According to r2SCAN ΔSCF, a Hf atom (bonded to 6 O at 1.99 to 2.27 Å; 3.4 Å from the defect's centre; 3.5 Å into the monoclinic HfO2(010) from the electrode's outer plane) at La on Hf's site (2.8 Å into the monoclinic HfO2(010) from the electrode's outer plane) in a stack of monoclinic HfO2(010) between TiN(001) electrodes with 3.7 more O per nm² (remark: atoms' shifts narrowly missed their lab check; one small model of the interface; the frozen core made Hf's shifts 21% too large in test molecules) has a Hf 4f core-level shift relative to the same atom in the defect-free structure of -0.32 eV.
According to HSE06 ΔSCF on HSE06+D3(BJ) geometries, a Hf atom (bonded to 5 O at 2.00 to 2.29 Å and 1 Hf at 3.79 Å; 2.0 Å from the defect's centre; 5.5 Å into the amorphous HfO2 from the interface) at an O vacancy (charge 0; 4.2 Å into the amorphous HfO2 from the interface) in a stack of a-HfO2/1L-WS2 heterostructure (remark: atoms' shifts narrowly missed their lab check; one small model of the interface; the frozen core made Hf's shifts 21% too large in test molecules) has a Hf 4f binding energy shift relative to the average inside the defect-free amorphous HfO2 of -0.81 eV.
At the PBEsol ΔSCF on HSE06 geometries level, a Hf atom (bonded to 6 O at 2.04 to 2.20 Å; 2.4 Å from the defect's centre; 1.3 Å into the amorphous HfO2 from the interface) at an O vacancy (charge 0; 0.7 Å into the amorphous In3GaZn2O8 from the interface) in a stack of amorphous HfO2 on amorphous In3GaZn2O8 (remark: atoms' shifts narrowly missed their lab check; one small model of the interface; the frozen core made Hf's shifts 21% too large in test molecules) shows a Hf 4f binding energy shift relative to the average inside the defect-free amorphous HfO2 of -0.16 eV, a Hf 4f initial-state shift with respect to the average binding energy in the interior of the amorphous HfO2 without the defect of -0.06 eV and a final-state term in ΔEB(Hf 4f), taking the interior mean of the defect-free amorphous HfO2 as zero of -0.10 eV.
According to PBEsol ΔSCF on HSE06 geometries, a Hf atom (bonded to 6 O at 1.96 to 2.15 Å; 5.2 Å from the defect's centre; 1.3 Å into the amorphous HfO2 from the SiO2/HfO2 interface nearest the channel's lower face) at interstitial H (charge +1; 0.2 Å into the amorphous SiO2 from the SiO2/HfO2 interface nearest the channel's lower face) in a stack of HfO2/SiO2 gate stack on Si(110) (remark: atoms' shifts narrowly missed their lab check; one small model of the interface; a final state kept from drawing electrons into an empty level; the frozen core made Hf's shifts 21% too large in test molecules) has a Hf 4f binding energy shift relative to the average inside the defect-free amorphous HfO2 of 0.07 eV, a Hf 4f initial-state shift with respect to the average binding energy in the interior of the amorphous HfO2 without the defect of -0.05 eV and a final-state term in ΔEB(Hf 4f), taking the interior mean of the defect-free amorphous HfO2 as zero of 0.12 eV.
At the r2SCAN ΔSCF on HSE06 geometries level, a Hf atom (bonded to 6 O at 1.91 to 2.20 Å; 6.0 Å from the defect's centre; 1.7 Å into the monoclinic HfO2 from the interface) at interstitial H (charge -1; 4.2 Å into the monoclinic HfO2 from the interface) in a stack of monoclinic HfO2(001) on amorphous SiO2 (remark: atoms' shifts narrowly missed their lab check; one small model of the interface; the frozen core made Hf's shifts 21% too large in test molecules) shows a Hf 4f core-level shift relative to the same atom in the defect-free structure of -0.14 eV.
At the PBEsol ΔSCF on HSE06 geometries level, a Hf atom (bonded to 6 O at 2.02 to 2.35 Å and 1 F at 2.17 Å; bonded to the added F; 2.9 Å into the amorphous HfO2 from the interface) at an O vacancy with added F (charge +1; 1.8 Å into the amorphous HfO2 from the interface) in a stack of amorphous InGaZn4O7 capped with amorphous HfO2 (remark: atoms' shifts narrowly missed their lab check; one small model of the interface; the frozen core made Hf's shifts 21% too large in test molecules) shows a Hf 4f binding energy shift relative to the average inside the defect-free amorphous HfO2 of 0.24 eV, a Hf 4f initial-state shift with respect to the average binding energy in the interior of the amorphous HfO2 without the defect of 0.26 eV and a final-state term in ΔEB(Hf 4f), taking the interior mean of the defect-free amorphous HfO2 as zero of -0.02 eV.
At the HSE06 ΔSCF on r2SCAN geometries level, Tc replacing Hf in m-HfO₂ (charge +3, atom: Hf with 7 O at 2.03 to 2.32 Å, 4.0 Å from the defect) (remark: such values missed their lab check, which had only other elements; the frozen core may make Hf's shifts 10 to 20% too large) shows a Hf 4f BE shift vs. pristine crystal of 0.81 eV.
At the PBEsol ΔSCF on HSE06 geometries level, a Hf atom (bonded to 1 F at 1.95 Å and 5 O at 1.98 to 2.40 Å; bonded to the added F; 0.6 Å into the amorphous HfO2 from the interface) at an O vacancy with added 2 F (charge 0; 1.4 Å into the amorphous InGa3Zn2O8 from the interface) in a stack of amorphous HfO2 on amorphous InGa3Zn2O8 (remark: atoms' shifts narrowly missed their lab check; one small model of the interface; includes a wider rearrangement of the stack; the frozen core made Hf's shifts 21% too large in test molecules) shows a Hf 4f binding energy shift relative to the average inside the defect-free amorphous HfO2 of 0.24 eV, a Hf 4f initial-state shift with respect to the average binding energy in the interior of the amorphous HfO2 without the defect of 0.11 eV and a final-state term in ΔEB(Hf 4f), taking the interior mean of the defect-free amorphous HfO2 as zero of 0.13 eV.
At the HSE06 ΔSCF on r2SCAN geometries level, the aluminum–hafnium complex (AlY–HfY) in bixbyite Y2O3 (charge +1, on the Y site with 6 O at 2.25 to 2.33 Å and the Y site with 6 O at 2.28 Å, atom: Hf with 6 O at 2.02 to 2.19 Å, part of the defect) (remark: such values missed their lab check, which had only other elements; the frozen core may make Hf's shifts 10 to 20% too large) shows a Hf 4f binding energy minus that of hafnium substituting for yttrium in charge state +1 of -0.50 eV.
According to HSE06 ΔSCF on r2SCAN geometries, Al on Ga's site next to Hf on Ga's site in β-Ga2O3 in C2/m (charge +1, on the Ga site with 6 O at 1.94 to 2.07 Å, atom: Hf with 6 O at 2.01 to 2.16 Å, part of the defect) (remark: such values missed their lab check, which had only other elements; the frozen core may make Hf's shifts 10 to 20% too large) has a Hf 4f binding energy minus that of hafnium substituting for gallium in charge state +1 of 0.03 eV.
At the r2SCAN ΔSCF level, a Hf atom (bonded to 6 O at 2.02 to 2.34 Å and 1 C at 2.23 Å; bonded to the added C; 3.1 Å into the monoclinic HfO2(010) from the electrode's outer plane) at C on O's site (1.5 Å outside the electrode's outer plane) in a stack of W(110)/monoclinic HfO2(010)/W(110) with an excess of 5.6 O atoms nm⁻² (remark: atoms' shifts narrowly missed their lab check; one small model of the interface; without the defect, a final state screened by an electron from the metal, up to 1 eV under the poorly screened one; the frozen core made Hf's shifts 21% too large in test molecules) shows a Hf 4f core-level shift relative to the same atom in the defect-free structure of -0.55 eV.
According to PBEsol ΔSCF on r2SCAN geometries, the hafnium–nitrogen complex (HfLa–NO) in A-type La2O3 (charge 0, on the O site with 4 La at 2.37 to 2.45 Å, atom: Hf with 1 N at 1.96 Å and 3 O at 2.02 Å, part of the defect) (remark: such values missed their lab check, which had only other elements; the frozen core may make Hf's shifts 10 to 20% too large) has a Hf 4f binding energy minus that of hafnium substituting for lanthanum in charge state +1 of -0.63 eV.
At the PBEsol ΔSCF on r2SCAN geometries level, a Hf atom (bonded to 5 O at 2.03 to 2.17 Å and 1 F at 2.15 Å; bonded to the added F; 3.0 Å into the orthorhombic Hf0.5Zr0.5O2 from the electrode's outer plane that the polarization points towards) at interstitial F (2.4 Å into the orthorhombic Hf0.5Zr0.5O2 from the electrode's outer plane that the polarization points towards) in a stack of TiN(111)/o-Hf0.5Zr0.5O2/TiN(111) capacitor with 5.6 excess O atoms/nm² (remark: atoms' shifts narrowly missed their lab check; one small model of the interface; the oxide has a head-to-head domain wall; without the defect, a final state screened by an electron from the metal, up to 1 eV under the poorly screened one; a final state screened by an electron from the metal, up to 1 eV under the poorly screened one; the frozen core made Hf's shifts 21% too large in test molecules) shows a Hf 4f core-level shift relative to the same atom in the defect-free structure of -0.01 eV, a contribution of initial-state effects to the hafnium 4f XPS shift compared with the same atom without the defect of -0.20 eV and a core-hole screening contribution to the Hf 4f shift with respect to the same atom in the absence of the defect of 0.19 eV.
At the r2SCAN ΔSCF level, Ga on Al's site next to Hf on Al's site in wurtzite AlN in P63mc (charge +1, atom: Hf with 5 N at 2.02 to 2.91 Å, part of the defect) (remark: such values missed their lab check, which had only other elements; the frozen core may make Hf's shifts 10 to 20% too large) shows a Hf 4f binding energy minus that of hafnium substituting for aluminum in charge state +1 of -0.07 eV, a Hf 4f initial-state CLS vs. Hf_Al (q = +1) of -0.07 eV and a final-state relaxation contribution to the Hf 4f BE shift (reference: Hf on the Al sublattice at charge +1) of 0.00 eV.
According to r2SCAN ΔSCF, a Hf atom (bonded to 4 O at 2.08 to 2.29 Å and 2 W at 3.04 to 3.12 Å; 2.2 Å from the defect's centre; 2.4 Å into the orthorhombic Hf0.5Zr0.5O2 from the electrode's outer plane that the polarization points towards) at an O vacancy (2.0 Å into the orthorhombic Hf0.5Zr0.5O2 from the electrode's outer plane that the polarization points towards) in a stack of orthorhombic Hf0.5Zr0.5O2 between W(001) electrodes (remark: atoms' shifts narrowly missed their lab check; one small model of the interface; without the defect, a final state screened by an electron from the metal, up to 1 eV under the poorly screened one; a final state screened by an electron from the metal, up to 1 eV under the poorly screened one; the frozen core made Hf's shifts 21% too large in test molecules) has a Hf 4f core-level shift relative to the same atom in the defect-free structure of -0.50 eV.
According to HSE06 ΔSCF, a Hf atom (bonded to 1 H at 1.90 Å and 7 O at 2.02 to 2.54 Å; bonded to the added H; 0.8 Å into the orthorhombic Hf0.5Zr0.5O2 from the interface) at an O vacancy with added 2 H (charge 0; 0.9 Å into the orthorhombic Hf0.5Zr0.5O2 from the interface) in a stack of layer of (100)-oriented o-Hf0.5Zr0.5O2 with an amorphous SiO2 underlayer (remark: atoms' shifts narrowly missed their lab check; one small model of the interface; the alloy is an ordered stand-in; the frozen core made Hf's shifts 21% too large in test molecules) has a Hf 4f core-level shift relative to the same atom in the defect-free structure of 0.05 eV.
At the HSE06 ΔSCF level, a Hf atom (bonded to 5 O at 1.95 to 2.19 Å; 3.7 Å from the defect's centre; 2.4 Å into the amorphous HfO2 from the interface) at a Si dangling bond (backed by three Si) (charge 0; spin moment 1 μB; 0.7 Å into the Si from the interface) in a stack of HfO2 on Si(001) (remark: atoms' shifts narrowly missed their lab check; one small model of the interface; the mean of any spin-split line; includes a move of the unpaired electrons, which photoemission may not show; the frozen core made Hf's shifts 21% too large in test molecules) shows a Hf 4f core-level shift relative to the same atom in the defect-free structure of -0.14 eV.
According to PBEsol ΔSCF on HSE06 geometries, a Hf atom (bonded to 6 O at 2.00 to 2.37 Å; 2.3 Å from the defect's centre; 3.6 Å into the amorphous HfO2 from the interface) at an O vacancy with added 2 H (charge +4; 5.3 Å into the amorphous HfO2 from the interface) in a stack of amorphous InGaZnO4 capped with amorphous HfO2 (remark: atoms' shifts narrowly missed their lab check; one small model of the interface; includes a wider rearrangement of the stack; the passivant doesn't stay bonded at the defect; the frozen core made Hf's shifts 21% too large in test molecules) has a Hf 4f binding energy shift relative to the average inside the defect-free amorphous HfO2 of 0.58 eV, a Hf 4f initial-state shift with respect to the average binding energy in the interior of the amorphous HfO2 without the defect of 0.50 eV and a final-state term in ΔEB(Hf 4f), taking the interior mean of the defect-free amorphous HfO2 as zero of 0.08 eV.
At the r2SCAN ΔSCF level, a Hf atom (bonded to 6 O at 2.01 to 2.23 Å and 1 Pt at 3.43 Å; 2.2 Å from the defect's centre; 2.6 Å into the monoclinic HfO2(010) from the electrode's outer plane) at an O vacancy (4.1 Å into the monoclinic HfO2(010) from the electrode's outer plane) in a stack of Pt(111)-electrode/monoclinic HfO2(010)/Pt(111)-electrode structure (remark: atoms' shifts narrowly missed their lab check; one small model of the interface; atoms move off their sites; the defect has rebonded away from its first site; the frozen core made Hf's shifts 21% too large in test molecules) shows a Hf 4f core-level shift relative to the same atom in the defect-free structure of 0.32 eV.
At the PBEsol ΔSCF on HSE06 geometries level, a Hf atom (bonded to 6 O at 1.94 to 2.45 Å and 1 S at 2.74 Å; bonded to the added S; 3.4 Å into the amorphous HfO2 from the interface) at an O vacancy with added S (charge +2; 2.6 Å into the amorphous HfO2 from the interface) in a stack of amorphous In2O3 capped with amorphous HfO2 (remark: atoms' shifts narrowly missed their lab check; one small model of the interface; includes a wider rearrangement of the stack; the frozen core made Hf's shifts 21% too large in test molecules) shows a Hf 4f binding energy shift relative to the average inside the defect-free amorphous HfO2 of -0.34 eV, a Hf 4f initial-state shift with respect to the average binding energy in the interior of the amorphous HfO2 without the defect of -0.22 eV and a final-state term in ΔEB(Hf 4f), taking the interior mean of the defect-free amorphous HfO2 as zero of -0.12 eV.
At the r2SCAN ΔSCF level, the scandium–vacancy complex (ScHf–VO) in ordered Hf0.5Zr0.5O2 in Pc (polar orthorhombic phase, Hf and Zr in alternate (001) planes, charge +1, on the O site with 2 Hf at 2.04 to 2.13 Å and 1 Zr at 2.17 Å, atom: Hf with 6 O at 2.00 to 2.23 Å, 2.4 Å from the defect) (remark: such values missed their lab check, which had only other elements; the frozen core may make Hf's shifts 10 to 20% too large) shows a Hf 4f BE shift vs. pristine crystal of 0.11 eV, an initial-state term of ΔEB(Hf 4f) (defective minus perfect crystal) of 0.08 eV and a screening contribution to the Hf 4f binding-energy shift with respect to the pristine crystal of 0.03 eV.